When intermetallic Nb4Co3Rh (Fmm2, #42) is calculated with SevenNet-l3i5 (machine-learned potential) (remark: doubtful: the cell and its end members may not have kept one structure), the mixing energy relative to NbRh and NbCo in the Pmma structure is 26.34 meV atom⁻¹. When intermetallic Nb4CoRh3 (Fmm2, #42) is calculated with SevenNet-l3i5 (machine-learned potential) (remark: doubtful: the cell and its end members may not have kept one structure), the mixing energy relative to NbRh and NbCo in the Pmma structure is 21.40 meV atom⁻¹. When intermetallic Nb2CoRh (C2/m, #12) is calculated with r²SCAN+rVV10 (remark: doubtful: the cell and its end members may not have kept one structure), the mixing energy relative to NbRh and NbCo in the Pmma structure is 34.50 meV atom⁻¹.